Within r²SCAN, Co at the coherent interface of Rh(111) with Ru(0001) (substituting for Rh 3.3 Å from the interface plane, one solute atom per 0.75 nm², matched at 1:1 surface cells, rotated by 0°, Ru strained by -0.6% and -0.6%) (remark: not checked against measurements; an idealized interface, with no sites tried inside the Ru) is found to have an E_seg vs. substitutional solute in bulk Rh (E_seg < 0: segregation favored) of 0.03 eV.

Within HSE06 on r2SCAN geometries, an O atom (bonded to 2 Ga and 1 Zn; 2.88 Å from the defect) at an O vacancy holding one H (charge +1; as H on metal; the missing O was bonded to 2 Ga and 1 Zn; nearest metals Ga at 1.5 Å, Ga at 2.1 Å, Zn at 2.3 Å, Ga at 3.3 Å and Ga at 3.4 Å) in amorphous Ga-Zn-O with Ga:Zn = 1:1 (remark: such values missed their lab check; a learned potential made the glass) is found to have a C_Q (e²qQ/h) of ¹⁷O of 5.78 MHz.

Chlorine substituting for oxygen in dicopper oxide (Cu2O) (Pn-3m, #224) (net magnetization 1 μB (q = 0), 0 μB (q = -1), metastable geometry for q = -1) was studied in r²SCAN (remark: it has rearranged away from the named sites; one charge is never the lowest (negative U); such values missed their lab check), where its energy released on relaxing charge state 0 from the equilibrium geometry of charge state -1 to its own equals 0.17 eV, its Huang–Rhys factor S for relaxation in charge state 0 from the geometry of charge state -1 equals 14, its effective harmonic phonon energy of the q = 0 potential energy curve in the 0/-1 configuration coordinate diagram equals 10 meV, its energy released on relaxing charge state -1 from the equilibrium geometry of charge state 0 to its own equals 0.13 eV, its Huang–Rhys factor S for relaxation in charge state -1 from the geometry of charge state 0 equals 13 and its effective harmonic phonon energy of the q = -1 potential energy curve in the 0/-1 configuration coordinate diagram equals 7 meV.

Within r2SCAN-D4/SMD//B3LYP-D4, the aqueous scission of the silicon–oxygen bond in SiF3-OSiH3 (a molecular model for SiO2) by H3PO4 in the presence of H3O⁺ (extra explicit H2O: 3, etchant: 1 mol/L, preassociated, mechanism: associative) (remark: this method missed its lab check; the change with temperature is unreliable; rough, as its top isn't a saddle) is found to have a log10 of the Eyring rate constant per bond (s⁻¹) at 80 °C and 1 M preassociated etchant of 2.9 and a log10 of the Eyring rate constant per bond (s⁻¹) at 160 °C and 1 M preassociated etchant of 2.9.

The nitrogen vacancy adjacent to the hydrogen interstitial in h-boron nitride (P63/mmc, #194) (at the measured lattice, charge 0, atom: B with 1 H at 1.18 Å and 2 N at 1.43 Å, 1.2 Å from the defect) was studied in r²SCAN (remark: the vacancy's electrons may be shared out unevenly), where its net Bader charge on B in the ground state equals 2.09 e and its change in B Bader charge relative to the perfect crystal equals -0.13 e.

Zn ad-cluster of 6 atoms on Al(111) (lowest in energy among the heaped or upright isomers) was studied in r2SCAN+rVV10, where its closest Zn···Zn contact within the cluster equals 2.46 Å, its nearest-neighbor distance to a surface Al atom equals 2.56 Å, its total Hirshfeld spin moment of the cluster equals 0.0 μ_B and its adhesion energy relative to the free cluster frozen in its supported geometry (positive = bound) equals 6.35 eV.

Within r2SCAN+rVV10//rev-vdW-DF2, the reaction Al(dmap)* → Al* + dmap* on Al/Cu-terminated θ-CuAl2(101) (dmap: 1-dimethylamino-2-propoxide) (remark: this method puts whole depositions too far uphill) is found to have a reaction energy E_rxn, non-interacting separate adsorbates of 0.49 eV.

Within HSE06, an Al vacancy near the interface of SiO2 on the polar faces of Al0.25Ga0.75N (5.9 Å into the Al0.25Ga0.75N from interface 1, the metal face, (0001), of Al0.25Ga0.75N against SiO2, at a site bonded to 4 N) (remark: one site in one model; a broken-symmetry spin state; this method missed its lab check) is found to have an isotropic 14N hyperfine splitting constant of the atom bearing the most spin density, in the 0 charge state of 30.8 MHz.

An F atom (in F4S; bonded to S, and to La of the surface; F-S 1.85 Å, F-surface La 2.73 Å) of reacted SF6 (split into F4S (on La) and 2 × F (on La)) on unfunctionalized (0001) face of hexagonal La2O3 (surface coverage 0.83 nm⁻²) was studied in r2SCAN on r2SCAN+rVV10 geometries (remark: other products may be lower), where its F Bader charge (ground state) equals -0.68 e.

Within ωB97M-V/C-PCM//B3LYP-D4, the aqueous cleavage of the Si-N bond of Si(SiH3)3-NHSiH3 (a cluster model of silicon-rich nitride) by HF with H3O⁺ (extra explicit H2O: 3, etchant: 1 mol/L, preassociated, mechanism: associative) (remark: this method missed its lab check) is found to have a G_rel of the reactant complex (RC) at 25 °C, with the infinitely separated reactants set to zero of 9.2 kJ mol⁻¹, a free energy of TS1 with respect to the isolated reactants at 25 °C (Si–F formation with 2 H transfers) of 11.1 kJ mol⁻¹, a ΔG(INT) vs. separated reactants (adduct, 25 °C) of -1.6 kJ mol⁻¹ and a Gibbs free energy of the product complex relative to the separated reactants at 25 °C of -51.3 kJ mol⁻¹.

Si2Cl6 on fluorinated r-SnO2(110) with terminal and bridging F densities of 4.7 and 4.7 nm⁻² (intact molecule, surface coverage 0.78 nm^-2) was studied in r2SCAN+rVV10 (remark: not checked against measurements; depends on the slab's thickness; at best metastable, as a reacted form is lower in r2SCAN+rVV10), where its adsorption energy (negative if bound) equals -0.64 eV.

Within HSE06 on r2SCAN+rVV10 geometries, Hf0.5Zr0.5O2:(Y,P) in the polar Pca2₁ phase, on 3.12% and 3.12% of cation sites respectively (0 GPa, Hf15Zr15YPO64 quasirandom supercell, single configuration) (remark: not checked against measurements) is found to have a calculated band-gap energy (counting any defect levels) of 5.49 eV.

Mg on Hf's site next to Sn on Hf's site in monoclinic HfO2 (P21/c) (charge -1, spin 1/2, about C1 symmetry, nucleus: O with 3 Hf at 2.03 to 2.16 Å, 2.81 Å from the atom with the most spin) was studied in r2SCAN on HSE06 geometries (remark: this charge is never the stable one; in a test radical the isotropic part was over 25% off the all-electron value), where its ¹⁷O A_iso equals -9.43 MHz and its electron–nuclear dipolar coupling constant T for ¹⁷O (A∥ = A_iso + 2T) equals -8.68 MHz.

near-interface C_O plus H in an a-Al2O3/a-InGaZn4O7 stack (depth in a-InGaZn4O7 = 6.6 Å, relative to interface 1) was studied in HSE06 (remark: one site in one model; one charge is only metastable; the glass itself may hold the carrier; the passivant doesn't stay bonded at the defect; includes a wider rearrangement of the stack; this method missed its lab check), where its trap energy E_T − E_V for the +3/+2 transition, with respect to the a-InGaZn4O7 valence band equals 3.31 eV and its trap energy E_T − E_V for the +1/0 transition, with respect to the a-InGaZn4O7 valence band equals 2.54 eV.

gallium at the coincidence-lattice interface of copper (111) with the nitrogen-terminated (111) face of TiN (1 solute per 0.66 nm², 4:3 surface unit cell match, twist angle 30°, TiN strain -2.4% and -2.4%) was studied in r²SCAN (remark: this method missed its lab check; an idealized interface, with no sites tried inside the TiN), where its Rice-Wang change in work of separation per solute atom, solute on the TiN fracture surface (negative if embrittling) equals -0.80 eV and its solute effect on work of separation, ΔW_sep per unit area, solute on the TiN cleavage surface equals -0.19 J/m^2.

Within rev-vdW-DF2, the band of the symmetric N-H stretch of NH2 bonded to Hf (3 modes per cell) at the reacting site after the step N-HfCl(NH2)2* + NH3 → N-Hf(NH2)3* + HCl (earlier: HfCl4 binds at N-H and loses Cl as HCl, then NH3 replaces the grafted group's Cl with NH2, releasing HCl (twice)) on β-Si3N4(0001) surface terminated with 6.0 NH2 and 6.0 NH per nm² (1.5 nm² surface cell) (remark: such values missed their lab check in r2SCAN+rVV10; the product may have lower forms) is found to have an intensity-weighted average harmonic wavenumber of 3372 cm-1.

Within RPBE//rev-vdW-DF2, the reaction CH3CH2OH* → CH3CH2O* + H* on Mo(110) precovered with 4.5 N(CH3)2 per nm² (1.12 nm² cell) (remark: not checked against measurements; the layer rearranges into a higher form than its reference, and a lower one may exist) is found to have a reaction energy E_rxn, non-interacting separate adsorbates of -0.82 eV.

Within HSE06 on r2SCAN geometries, an O atom (neighbours Ga at 1.80 Å (which has 4 O), Ga at 1.93 Å (5 O), Ga at 1.93 Å (4 O); 3.21 Å from the defect) at interstitial H (charge -1; as H on metal; nearest metals Ga at 1.5 Å, Ga at 2.3 Å, Ga at 2.9 Å, Ga at 3.3 Å and In at 3.4 Å) in amorphous In-Ga-O with In:Ga = 1:5 (remark: such values missed their lab check; a learned potential made the glass; usually not the lowest form at this charge) is found to have a C_Q (e²qQ/h) of ¹⁷O of 5.57 MHz and a η_Q of 0.80.

Within rev-vdW-DF2, the loss of one H atom from adsorbed Si2H6 to the Ir(211) surface, leaving SiH3SiH2* and H*, at a fluorine precoverage of 12.8 atoms per nm² (supercell area of 1.09 nm²) (remark: the layer rearranges into a higher form than its reference, and a lower one may exist; the barrier may be too low, as DFT didn't follow the whole path; an earlier saddle may be higher) is found to have a length of the breaking Si-H bond in the transition state of 2.38 Å, a magnitude of the TS imaginary frequency with the slab atoms held fixed of 377 cm-1, a net adsorbate charge at the transition state from Bader analysis of 0.97 e and an E_ZPE(TS) − E_ZPE(IS) of -0.07 eV.

A Zn atom (bonded to 4 O; 2.83 Å from the defect) at an O vacancy (charge +2; the missing O was bonded to 3 In and 1 Zn; nearest metals In at 2.2 Å, Zn at 2.4 Å, In at 2.4 Å, In at 2.5 Å and Zn at 2.8 Å) in amorphous In-Ga-Zn oxide (In:Ga:Zn = 2:1:3) was studied in r²SCAN (remark: such values missed their lab check; a learned potential made the glass), where its ⁶⁷Zn quadrupolar coupling constant C_Q equals 21.7 MHz and its η_Q equals 0.47.

Within r2SCAN+rVV10, the reaction F(g) → F(surface) on initially bare Cu(100), after adsorbing 3.9 F per nm² (1.01 nm² cell) (remark: this method missed its lab check) is found to have a cumulative average reaction energy up to this coverage, starting from zero of -4.17 eV.

Within r²SCAN, scandium(III) nitride (ScN) (Fm-3m, #225) (under uniaxial tension along [100], all other stress components relaxed) (remark: past the first instability in r2SCAN) is found to have a volumetric strain at a tensile strain of 20% of 13.5 %, a volumetric strain at a tensile strain of 22.5% of 15.3 % and a volumetric strain at a tensile strain of 25% of 17.3 %.

the reaction H2* → 2 H* on Ru/Si-terminated CsCl-type RuSi(110) precovered with 8.2 Cl per nm² (supercell area of 0.97 nm²) was studied in harmonic transition-state theory on r2SCAN+rVV10//rev-vdW-DF2 (remark: the same calculation in rev-vdW-DF2 missed its lab check on clean surfaces' barriers; the surface itself rearranges; the layer rearranges into a lower form than its reference; the layer has a lower arrangement that the search missed; the search may have missed a lower arrangement of the layer), where its log10 k_b (s⁻¹ per site, unit coverages) at 300 °C equals 8.4.

Within ωB97M-V//ωB97X-D3(BJ), the gas-phase dissociative ionization e⁻ + PdCpH → PdCp⁺ + H + 2 e⁻ (remark: not checked against measurements) is found to have an E_th (thermochemical, 0 K) of 9.31 eV.

Within DD-RSH-CAM, vanadium substituting for hafnium in zircon-type hafnium(IV) silicate is found to have a r_min(V–O), charge state q = -2 of 2.14 Å, a V displacement from the ideal lattice site, charge state -2 of 0.30 Å, a r_min(V–O), charge state q = -3 of 2.14 Å and a V displacement from the ideal lattice site, charge state -3 of 0.29 Å.

Within RPBE//rev-vdW-DF2, the Langmuir–Hinshelwood step SiH4* + Br* → SiH3* + HBr* on Br-precovered (6.5 Br per nm²), Si-terminated NbSi2(10-12) (supercell area of 1.53 nm²) (remark: the surface itself rearranges; the barrier may be too high, as the path starts above the reactants' lowest state; the layer rearranges into a higher form than its reference, and a lower one may exist) is found to have an energy barrier measured from the isolated adsorbed reactants of 2.63 eV and a reverse activation energy relative to the separately adsorbed products of 2.13 eV.

Within LC-ωPBE-D3(BJ)/SMD//B3LYP-D4, the breaking in water of the silicon–oxygen bond of Si(OSiH3)2F-OSiH3, a cluster mimicking SiO2, by NH2OH binding through its own oxygen (3 added explicit waters, c(etchant) = 1 mol/L, along the associative path) (remark: this method missed its lab check) is found to have a Δ‡G at 25 °C (greatest increase from the reactants or any preceding local minimum) of 76.0 kJ mol⁻¹ and a decadic logarithm of the Eyring–Polanyi rate per bond in s⁻¹ at 25 °C with etchant at 1 mol dm⁻³ of -0.5.

Within r2SCAN+rVV10, NH2 on clean Nb(110) (intact molecule, surface coverage 0.81 nm^-2) is found to have a net atoms-in-molecules (Bader) charge on the adsorbate of -0.66 e, an adsorbate-induced work-function shift, Δφ of -0.34 eV and a modulus of the adsorbate's Hirshfeld-projected spin magnetic moment of 0.00 μ_B.

Within r²SCAN, O on F's site next to interstitial F in CaF2 (Fm-3m) (charge 0) (remark: the ground state's spin is unsure) is found to have a Ca Bader charge (one atom, 3.4 Å from the defect center) of 1.69 e, a F Bader charge (one atom, 3.7 Å from the defect center) of -0.84 e, an average Bader charge of 2 Ca atoms 4.5 Å from the defect center of 1.69 e and a F Bader charge (one atom, 5.7 Å from the defect center) of -0.84 e.

A Zn atom (bonded to 4 O; 3.43 Å from the defect) at an O vacancy holding one H (charge -1; as H on metal; the missing O was bonded to 2 In and 2 Zn; nearest metals Zn at 1.8 Å, In at 2.3 Å, In at 2.4 Å, Zn at 2.7 Å and Zn at 3.6 Å) in amorphous In-Zn-O with In:Zn = 1:5 was studied in LAK on r2SCAN geometries (remark: such values missed their lab check; a learned potential made the glass; it may ionize in a larger cell; metals trap two of the electrons, and in HSE06 such forms are almost never as stable as charge +1), where its ⁶⁷Zn quadrupolar coupling constant C_Q equals 14.4 MHz.

Within HSE06, Er on Al's site in InAl3As4 (P-43m) (an ordered alloy) is found to have a sole stable charge state of 0.00 e.

Within RPBE on r2SCAN geometries, vacancy-mediated calcium diffusion in vanadium(III) nitride (VN) (P-6m2, #187) (substitutional on the V site, paired with a V vacancy, chemical potentials limited by the elemental phases or spontaneous vacancy formation, competing compounds neglected) (remark: the same calculation in r2SCAN missed its lab check; a structure wasn't relaxed in its final electronic state; diffusion in real samples may be far faster) is found to have an E_a for diffusion, equilibrium c_v, V-rich of 5.70 eV and an E_a for diffusion, equilibrium c_v, N-rich of 3.75 eV.